Simulation summary

revTPSS gives Sr₃S₂Se (space group #164) an average volume per atom of 28.7 A^3/atom.

DFT (PBEsol) gives In₂AlGa₃P₄Sb₂ (space group #8) an average volume per atom of 24.6 A^3/atom.

r2SCAN meta-GGA predicts that SnSiGe2 (space group Fmm2) has a first-shell Si bond distance (max.) of 2.567 Å.

DFT (PBEsol) gives AgLiIn2Se4 (space group I-4) a computed lowest direct bandgap of 0.765 eV.

r2SCAN meta-GGA gives MgZn₂SeTe₂ (space group #156) (uniaxial strain ε = +1.2% along [0001]) an E(ε) − E(0) of 0.925 meV/atom and a σ_uniaxial (tensile > 0) of 0.922 GPa.

r2SCAN meta-GGA predicts that PdSe2F (space group C2221) (+2% uniaxial strain along [100]) has a density of states within about 0.2 eV of the Fermi energy of 0.480 states/eV per atom, an E(ε) − E(0) of 0.891 meV/atom and a σ_uniaxial (tensile > 0) of 0.783 GPa.

PBE0 predicts that beta-Si₃N₄ (space group #176) has a computed band-gap energy of 6.56 eV. Measurements on Si3N4 (amorphous) find a band gap of 5.0 eV (stoichiometric).

r2SCAN meta-GGA predicts that Hf2ZrCo3Zn3In3 (space group Imm2) has a mass density of 10.11 g/cm3, an average nearest-neighbor distance of 2.734 Å, a cell parameter a of 4.485 Å, a b of 13.46 Å, a lattice parameter c of 6.344 Å and an avg. distance from Zr to its 8 NNs of 2.771 Å.